Computed values

Task: estimate the r²SCAN+rVV10 result for P4$_{2}$/mnm manganese dioxide (110) covered by P6$_{3}$/mmc magnesium(10-11) (remark: this method failed a lab check: work of separation).
Answer: work of separation 4.31 J/m²